HSE06-D3(BJ)//r²SCAN+rVV10 predicts that the reaction O-Co(C5H5)* + iPrOH → O-Co(OiPr)* + CpH (co-reactant's ligand exchange; following O-H* + CoCp2 → O-Co(C5H5)* + CpH; the grafted Co is bonded to one O and one OH of the surface) on OH-terminated α-cristobalite SiO2(101), 4.9 single SiOH/nm² (1.63 nm² supercell) (remark: r2SCAN+rVV10 missed its lab check on barriers; a second program differs on some of this step's energies; the reference surface isn't in its lowest form; the reference surface relaxed to a lower form) has an activation barrier relative to the adsorbed state of 1.10 eV, a TS energy vs. separated reactants of 0.12 eV, a reverse barrier from an intermediate of 0.62 eV and an energetic span δE, max(E_j − E_i) with state j after state i, desorption included of 1.43 eV.
r²SCAN+rVV10 gives the etch step (*Ge)2(*GeF)GeF + Cl(g) → (*Ge)2GeClF + *GeF• (Cl• breaking the Ge-Ge dimer bond) on mono-F-terminated Ge(100)-(2×1) (one F bonded to each dimer atom) (1.28 nm² supercell) (remark: this method missed its lab check on barriers; no saddle was found; semilocal DFT tends to lower or remove radicals' barriers) an E_a from the initial state of the path of 0.00 eV.